DFT results

formula & space group & case & method & result \\
\hline
brannerite-type MnV2O6 & C2/m & -3% biaxial strain in the (010) plane & DFT-PBEsol & maximum local spin moment 4.047 Bohr magnetons; E(ε) − E(0) 11.15 meV atom⁻¹; mean in-plane normal stress in the tension-positive convention -5.701 GPa \\
ordered GaSe0.5S0.5 & P6_3mc & ε_[1-100] = +2%, uniaxial & mBJ & m_e* 0.53 m_e \\
PbSiGe2 & P-4m2 & +1% uniaxial strain along [110] & AM05 & E(ε) − E(0) 0.489 meV atom⁻¹; longitudinal stress in uniaxial tension (+) or compression (−) 0.614 GPa \\
W3Fe5 & Im-3m & in the Mo5W3 lattice & BLYP & density of states within about 0.2 eV of the Fermi energy 1.003 states/eV per atom; spin polarization near E_F 30.57 %; maximum local spin moment 2.797 Bohr magnetons \\
Sn2CdO3 & C2/m & ε_[010] = +2.4%, uniaxial & HSEsol & computed E_gap 1.85 eV \\
MoTaTi2Se8 & Pmm2 & biaxial ε_∥ = -1.2%, (010) plane & DFT (LDA) & cell volume per atom 19.9 Å³ per atom \\
rock salt silicon carbide & - & - & GFN1-xTB (tight binding) & total energy with respect to the P3m1 structure 163.6 meV atom⁻¹ \\
fluorite zirconia & - & - & rigid-ion Morse (force field) & total energy with respect to the Pca21 structure 17.92 meV atom⁻¹ \\